DFT results

crystal	symmetry	method	theoretical direct band gap [eV]
tetragonal CuIn<sub>4</sub>AlTe<sub>8</sub>	P-42m, #111	GW (G₀W₀@PBEsol)	0.824
triclinic ZnCd<sub>4</sub>S<sub>4</sub>Se	P1, #1	sX-LDA	1.748